DFT results

Within PBE0-D3(BJ)//ωB97X-D3(BJ), the gas-phase dissociative electron attachment e⁻ + Ta(NtBu)(OH)3 → Ta(OH)3 + NtBu⁻ (remark: not checked against measurements) is found to have a thermochemical threshold energy at 0 K of 5.68 eV.
Within B2GP-PLYP-D3(BJ)//ωB97X-D3(BJ), the gas-phase ion-pair formation e⁻ + SiH2(nPr) → SiH2⁻ + nPr⁺ (rearranged) + e⁻ (remark: not checked against measurements) is found to have a thermochemical threshold energy at 0 K of 8.80 eV.